| Compound | Symmetry | Theory | Remark | ΔH_mix relative to KPH (P1) and KAsH (P1) [meV atom⁻¹] |
|---|---|---|---|---|
| K2AsPH2 | P1 | HSE06 | doubtful: it includes the strain energy of another functional's geometry | 4.506 |